Crystal & System & Theory & Remark & Thermochemical threshold energy at 0 K [eV] \\
\hline
gas-phase dissociative electron attachment e⁻ + PMe2(OiPr) → PMe2⁻ + OiPr & - & r2SCAN-D4//ωB97X-D3(BJ) & not checked against measurements & 2.92 \\
the gas-phase dissociative ionization e⁻ + YCl2(OSiMe3) → YCl2⁺ + OSiMe3 + 2 e⁻ & - & ωB97M-V//ωB97X-D3(BJ) & not checked against measurements & 12.40 \\
gas-phase dissociative electron attachment e⁻ + NiCl2(OMe2) → NiCl2⁻ + Me2O & - & CCSD(T)//ωB97X-D3(BJ) & not checked against measurements & -2.05 \\
gas-phase dissociative ionization e⁻ + Al(OH)(Me-amd)2 → Al(OH)(Me-amd)⁺ + Me-amd + 2 e⁻ & Me-amd: N,N'-dimethylacetamidinato & r2SCAN-D4//ωB97X-D3(BJ) & not checked against measurements & 9.76 \\
the gas-phase dissociative electron attachment e⁻ + Ti(NHtBu)(OMe)3 → Ti(OMe)3 + NHtBu⁻ & - & B2GP-PLYP-D3(BJ)//ωB97X-D3(BJ) & not checked against measurements & 2.70 \\
gas-phase ion-pair formation e⁻ + SnMe3(OSiH3) → SnMe2(OSiH3)⁺ + CH3⁻ + e⁻ & - & CCSD(T)//ωB97X-D3(BJ) & not checked against measurements & 9.65 \\
gas-phase dissociative electron attachment e⁻ + TeH(NHtBu) → Te(NHtBu)⁻ + H & - & ωB97M-V//ωB97X-D3(BJ) & not checked against measurements & 0.96 \\
gas-phase ion-pair formation e⁻ + Zr(OMe)4(NHMe2) → Zr(OMe)3(NHMe2)⁺ + OCH3⁻ + e⁻ & - & B2GP-PLYP-D3(BJ)//ωB97X-D3(BJ) & not checked against measurements & 7.45 \\
gas-phase dissociative ionization e⁻ + GaCl2(hmds) → GaCl(hmds) + Cl⁺ + 2 e⁻ & hmds: bis(trimethylsilyl)amido & r2SCAN-D4//ωB97X-D3(BJ) & not checked against measurements & 17.29 \\
the gas-phase dissociative electron attachment e⁻ + NbF4Cl → NbF4 + Cl⁻ & - & CCSD(T)//ωB97X-D3(BJ) & not checked against measurements & 0.09 \\
gas-phase ion-pair formation e⁻ + Y(iPr)Cl2 → Y(iPr)Cl⁺ + Cl⁻ + e⁻ & - & PBE0-D3(BJ)//ωB97X-D3(BJ) & not checked against measurements & 7.36 \\
the gas-phase dissociative electron attachment e⁻ + Hf(NMe2)3(SMe) → Hf(NMe2)2(SMe) + NMe2⁻ & - & B2GP-PLYP-D3(BJ)//ωB97X-D3(BJ) & not checked against measurements & 3.84 \\
gas-phase dissociative electron attachment e⁻ + SbCl2(OiPr) → SbCl2⁻ + OiPr & - & PBE0-D3(BJ)//ωB97X-D3(BJ) & not checked against measurements; a ground state's spin is unsure & 1.25 \\
gas-phase dissociative electron attachment e⁻ + HiPr-fmd → (CH3)2CHNCHNH⁻ + iPr & parent molecule: N,N'-diisopropylformamidine & CCSD(T)//ωB97X-D3(BJ) & not checked against measurements & 1.50 \\
the gas-phase dissociative ionization e⁻ + MnCp(CO)2(NCMe) → MnCp(CO)(NCMe)⁺ + CO + 2 e⁻ & NCMe: acetonitrile & r2SCAN-D4//ωB97X-D3(BJ) & not checked against measurements; a ground state's spin is unsure & 8.14 \\
the gas-phase dissociative electron attachment e⁻ + TiCl3(hmds) → TiCl2(hmds)⁻ + Cl & hmds: bis(trimethylsilyl)amido & ωB97M-V//ωB97X-D3(BJ) & not checked against measurements; far from the other functionals & 2.19 \\
the gas-phase dissociative ionization e⁻ + BMe2(hfac) → BMe2⁺ + hfac + 2 e⁻ & hfac: hexafluoroacetylacetonato & r2SCAN-D4//ωB97X-D3(BJ) & not checked against measurements & 11.52 \\
gas-phase ion-pair formation e⁻ + NbCl5(NMe3) → NbCl4(NMe3)⁺ + Cl⁻ + e⁻ & - & PBE0-D3(BJ)//ωB97X-D3(BJ) & not checked against measurements & 6.34 \\
reaction Ge(GeH$_{3}$)Cl$_{3}$(g) + e⁻ → GeCl$_{3}$⁺(g) + GeH$_{3}$(g) + 2e⁻ & - & CCSD(T)//ωB97X-D3(BJ) & not checked against measurements & 11.39 \\
gas-phase dissociative electron attachment e⁻ + SiCl2(OSiMe3) → SiCl2 + OSiMe3⁻ & - & CCSD(T)//ωB97X-D3(BJ) & not checked against measurements & 0.89 \\
gas-phase dissociative ionization e⁻ + Sn(NMe2) → Sn + NMe2⁺ (rearranged) + 2 e⁻ & - & ωB97M-V//ωB97X-D3(BJ) & not checked against measurements; an atom's spin-orbit lowering may be too small & 8.23 \\
the gas-phase dissociative electron attachment e⁻ + Pt(CO)3(SMe2) → Pt(CO)2(SMe2)⁻ + CO & - & r2SCAN-D4//ωB97X-D3(BJ) & not checked against measurements & 0.21 \\
the gas-phase dissociative ionization e⁻ + GaMe2(hmds) → GaMe(hmds) + CH3⁺ + 2 e⁻ & hmds: bis(trimethylsilyl)amido & PBE0-D3(BJ)//ωB97X-D3(BJ) & not checked against measurements & 13.12 \\
gas-phase dissociative electron ionization of the TiCl$_{4}$–tetrahydrofuran adduct, e⁻ + TiCl$_{4}$(thf) → TiCl$_{3}$(thf)⁺ + Cl + 2 e⁻ & thf: tetrahydrofuran & PBE0-D3(BJ)//ωB97X-D3(BJ) & not checked against measurements & 10.03 \\
dissociative electron capture by gaseous NbCl$_{5}$(OH$_{2}$) to form the NbCl$_{5}$⁻ anion and neutral H$_{2}$O & - & CCSD(T)//ωB97X-D3(BJ) & not checked against measurements & -2.58 \\
the gas-phase dissociative electron attachment e⁻ + Mo(NtBu)F → Mo(NtBu) + F⁻ & - & CCSD(T)//ωB97X-D3(BJ) & not checked against measurements; some of this molecule's thresholds have a large triples correction; a ground state's spin is unsure; spin-contaminated & 2.82 \\
gas-phase dissociative ionization e⁻ + Sc(NH2)(OiPr)2 → Sc(NH2)(OiPr)⁺ + OiPr + 2 e⁻ & - & r2SCAN-D4//ωB97X-D3(BJ) & not checked against measurements & 10.39 \\
dissociative ionization of gaseous Cr(C$_{6}$H$_{6}$) to Cr + C$_{6}$H$_{6}$⁺ + 2 e⁻ by electron impact & - & r2SCAN-D4//ωB97X-D3(BJ) & not checked against measurements & 9.28 \\
gas-phase process Co(CO)$_{2}$(NO)·py + e⁻ → Co(CO)$_{2}$(NO)⁻ + py⁺ + e⁻ & py: pyridine & ωB97M-V//ωB97X-D3(BJ) & not checked against measurements; spin-contaminated & 8.63 \\
gas-phase dissociative ionization e⁻ + SePh2 → SePh⁺ + Ph + 2 e⁻ & - & ωB97M-V//ωB97X-D3(BJ) & not checked against measurements & 11.29 \\
gas-phase dissociative ionization e⁻ + HiPr-fmd → iPr-fmd⁺ (rearranged) + H + 2 e⁻ & parent molecule: N,N'-diisopropylformamidine & CCSD(T)//ωB97X-D3(BJ) & - & 9.72 \\
gas-phase ion-pair formation e⁻ + Fe(CO)3(thf) → Fe(CO)2(thf)⁻ + CO⁺ + e⁻ & thf: tetrahydrofuran & B2GP-PLYP-D3(BJ)//ωB97X-D3(BJ) & not checked against measurements; spin-contaminated; a ground state's spin is unsure & 15.93 \\